Sc4CoPd2Zn (10-10) surface (space group R-3m, No. 166), 6.6 Å slab; HSE06 hybrid DFT (remark: doubtful: it includes the strain energy of another functional's geometry); surface energy 1.53 J/m2
Nb2Al3 (space group C2/m), (100) surface, 10.4 Å film; DFT-LDA (remark: doubtful: it includes the strain energy of another functional's geometry); surface energy 1.99 J/m2
ZrVSe4 (space group P2/m, No. 10), 2D form, 2-layer stack; rVV10+SOC; work function 5.59 eV
LaRhPdP2 (space group P4/nmm), (100) surface, 4.2 Å film; TM; calculated band gap 0.00 eV